| formula | case | method | remark | change from the bulk in the spacing between cation layers 5 and 6 (counted from the polarization's positive face) [%] | change from the bulk in the spacing between cation layers 6 and 7 (counted from the polarization's positive face) [%] |
|---|---|---|---|---|---|
| vacuum-separated Hf0.5Zr0.5O2 (011) slab containing 8 cation planes and constructed from the non-centrosymmetric orthorhombic structure (space group Pca2_1) | P ∥ c, alternating Hf/Zr planes, 1×2 cell, 1 OH⁻ (+ face) and 1 H⁺ (− face) adsorbed per 75 Å² | r2SCAN+rVV10 | not checked against measurements | -4.8 | 8.3 |